Computed values

tetralithium pyrophosphate in P-1
functional: r²SCAN
electronic part of the relative permittivity (ε_el): 2.33
lattice contribution to the static dielectric constant: 2.90
optical refractive index: 1.53
optical birefringence: 0.021
R (below E_g): 0.044
electronic polarizability: 10.4 Å³ per formula unit

Ca6S5 in C2/m
functional: r²SCAN and r²SCAN+rVV10
electronic part of the relative permittivity (ε_el): 6.53
lattice contribution to the static dielectric constant: 6.01
optical refractive index: 2.56
optical birefringence: 0.011
R (below E_g): 0.192
electronic polarizability: 42.0 Å³ per formula unit

iron(II) carbonate in C2/c
functional: HSE06
electronic part of the relative permittivity (ε_el): 3.19
optical refractive index: 1.79
optical birefringence: 0.232
R (below E_g): 0.080
electronic polarizability: 4.94 Å³ per formula unit
observed: FeCO3 (calcite type, R-3c): refractive index 1.789 (geometric mean of ordinary (twice) and extraordinary indices); FeCO3 (siderite, R-3c): size of the birefringence 0.234 (at 589 nm)

La3Y13O24 in P1
functional: r²SCAN
electronic part of the relative permittivity (ε_el): 3.82
lattice contribution to the static dielectric constant: 9.93
optical refractive index: 1.95
optical birefringence: 0.002
R (below E_g): 0.104
electronic polarizability: 71.9 Å³ per formula unit